Calculated properties

crystal; symmetry; functional; result
C12H15N3S; P-1; r2SCAN+rVV10; "m_h* (5° from b) 7.6 mₑ; m_h at 18° to the (001) plane normal 8.3 mₑ; m_h at 20° to [100] 33 mₑ"
C12H16Cl4N2O6Pt; P-1; r2SCAN+rVV10; m_h at 3° to [100] 38 mₑ
KCaCO3F; No. 187; r2SCAN; m_h (∥ ab) 1.1 mₑ
CaMg2WO6; R3; r2SCAN; "m_h (∥ ab) 5.7 mₑ; hole effective mass along [001] 10 mₑ"
CdSHI; No. 31; r2SCAN+rVV10; "hole mass along the a-axis 0.35 mₑ; hole effective mass along [001] 1.8 mₑ; m_h* (∥ b) 4.3 mₑ"
VInCdF6; No. 5; r2SCAN+U; "hole effective mass along [10−1] 2.7 mₑ; m_h* (∥ b) 5.1 mₑ; hole effective mass along [101] 28 mₑ"
NaH2PO2; C2/m; r2SCAN+rVV10; "out-of-plane hole effective mass (⊥ ab) 5.3 mₑ; m_h* (∥ b) 7.2 mₑ; hole mass along the a-axis 9.6 mₑ"
HfPd2F8; No. 12; r2SCAN; "hole mass along an axis tilted 29° from [10−1] 8.6 mₑ; hole mass along an axis tilted 12° from [101] 17 mₑ"
Zn3(PO4)2·H2O; No. 14; r2SCAN; "m_h* (∥ b) 6.1 mₑ; m_h at 9° to [100] 24 mₑ; m_h at 9° to the (001) plane normal 33 mₑ"
BC9N2Br2Cl5F2; No. 2; r2SCAN+rVV10; "hole mass along an axis tilted 11° from [111] 4.6 mₑ; hole mass along an axis tilted 4° from [11−1] 12 mₑ; hole mass along an axis tilted 14° from [1−10] 36 mₑ"
InTl2CsF6; No. 166; r2SCAN; m_h (∥ ab) 3.0 mₑ
Mg4Sb2O9; No. 165; r2SCAN; "m_h (∥ ab) 9.8 mₑ; hole effective mass along [001] 1.8 mₑ"
InNi2Hf2Sb; No. 122; r2SCAN; "m_h (∥ ab) 0.81 mₑ; hole effective mass along [001] 0.84 mₑ"
K2UTiSe4; P2/m; r2SCAN+rVV10; "m_h* (∥ b) 0.49 mₑ; hole mass 4° off the bc-plane normal 25 mₑ"
O1-NiO2; -; r2SCAN+U+rVV10; "m_h (∥ ab) 2.7 mₑ; hole effective mass along [001] 2.7 mₑ"
Ca2PI; No. 166; r2SCAN+rVV10; "m_h (∥ ab) 1.7 mₑ; hole effective mass along [001] 2.7 mₑ"